First-principles data

Compound & Case & Method & Remark & Interfacial Sc–Ti contact density (Sc in the film, Ti in the electrode) [per nm²] & Closest Sc(film)···Ti(electrode) contact [Å] & Mean separation of film Sc and electrode Ti atoms in contact across the interface [Å] \\
\hline
shorted capacitor of wurtzite Al0.67Sc0.33N (0001) on Mo(110) and under Ti-ended TiN(111) & 8 cation planes thick, ordered alloy with zigzag chains of the rarer cation, bcc Mo and rock-salt TiN strained to fit the film, abrupt single-domain model, polarized away from the top interface, at the interface that the polarization points away from & r2SCAN+rVV10 & not checked against measurements; the top electrode is strained by up to 5.6% & 14.5 & 2.69 & 3.17 \\